Crystal & Space group & System & Method & Remark & Result \\
\hline
RbKSc18Zr8O4 & Pmm2 & - & r2SCAN & - & mean atomic volume 21.9 Å3/atom \\
orthorhombic bismuth scandate & Pnma, #62 & - & r2SCAN & - & crystal density 7.32 g/cm^3; atomization energy per atom 5.51 eV per atom \\
tetragonal SnBe$_{2}$SiAs$_{4}$ & I$\bar{4}$, #82 & - & a fit to the RPA's screening (on r2SCAN's bands) & - & screening parameter 1.22 Å⁻¹ \\
orthorhombic Al$_{2}$Pt$_{5}$Ge & Pbam, #55 & - & r2SCAN & - & E$_{f}$ -0.70 eV per atom \\
monoclinic RuNiP$_{6}$ & C2/m, #12 & (100)-oriented surface, non-spin-polarized & r2SCAN & - & electron work function 5.15 eV \\
hexagonal NaBC & P$\bar{6}$m2, #187 & - & r2SCAN & - & crystal density 2.68 g/cm^3; energy relative to competing phases 27 meV/atom; atomization energy per atom 5.07 eV per atom \\
orthorhombic BeMgP$_{4}$O$_{12}$ & C222$_{1}$, #20 & - & r2SCAN & - & mean atomic volume 12.8 Å3/atom \\
monoclinic InMgLiTe$_{3}$ & Cc, #9 & - & r2SCAN & - & magnetic moment per atom 0.00 Bohr magnetons per atom \\
LiMgRhSn & F-43m & - & r2SCAN+rVV10 & - & crystal density 6.55 g/cm^3; energy relative to competing phases -7 meV/atom; atomization energy per atom 3.73 eV per atom; D(E$_{F}$) 0.39 per eV per atom \\
CsZr5N6 & P63/mmc & - & r2SCAN+rVV10 & - & mean atomic volume 13.7 Å3/atom \\
tetragonal Ti$_{16}$Sr$_{15}$N$_{32}$ & P4mm, #99 & - & r2SCAN & - & mean atomic volume 14.7 Å3/atom \\
rhombohedral Cd$_{2}$TeS & R3m, #160 & - & r2SCAN+rVV10 & - & magnetic moment per atom 0.00 Bohr magnetons per atom \\
Nd2(C2H10N2)(SO4)4 & P-1 & - & HSE06 & 4f levels left out & calculated energy band gap 7.65 eV \\
monoclinic La$_{2}$NaSbO$_{6}$ & P2$_{1}$/c, #14 & - & HSE06 & - & calculated lowest direct bandgap 5.98 eV \\
rhombohedral Al$_{10}$Ni$_{5}$Fe$_{4}$ & R$\bar{3}$m, #166 & - & r2SCAN & - & calculated energy band gap 0.00 eV \\
tetragonal YTl$_{8}$NaTe$_{6}$ & I4/m, #87 & - & r2SCAN+rVV10 & - & mean atomic volume 31.7 Å3/atom \\
Cu4Al4TeS7 & Pm & - & SCAN & - & E$_{f}$ -0.86 eV per atom \\
NiCu2Be2Ga & I4/mmm & - & r2SCAN & - & magnetic moment per atom 0.00 Bohr magnetons per atom \\
trigonal Ta$_{2}$Ni$_{4}$O$_{9}$ & P$\bar{3}$c1, #165 & (10$\bar{1}$1)-oriented surface & r2SCAN & - & γ$_{surf}$ 1.25 J/m2 \\
triclinic SnSr$_{4}$N$_{4}$ & P$\bar{1}$, #2 & - & r2SCAN & - & calculated lowest direct bandgap 1.19 eV \\
monoclinic Al$_{5}$Ag$_{3}$S$_{9}$ & C2, #5 & (26$\bar{1}$)-oriented surface & r2SCAN+rVV10 & - & γ$_{surf}$ 0.68 J/m2 \\
hexagonal Ga$_{2}$V$_{3}$N$_{2}$ & P$\bar{6}$m2, #187 & (10$\bar{1}$1)-oriented surface & r2SCAN & - & γ$_{surf}$ 1.42 J/m2 \\
rhombohedral NiKP$_{3}$O$_{9}$ & R3, #146 & (10$\bar{1}$0)-oriented surface & HSE06, with the vacuum from r2SCAN+rVV10 & - & HSE06 electron affinity of the most stable surface 3.35 eV \\
Hf12O23 & P1 & - & r2SCAN & - & crystal density 10.08 g/cm^3; energy relative to competing phases 31 meV/atom; atomization energy per atom 7.77 eV per atom \\